First-principles data

According to r²SCAN, TaNb<sub>14</sub>Mo (#123) has a N(E<sub>F</sub>) of 1.31 per eV per atom.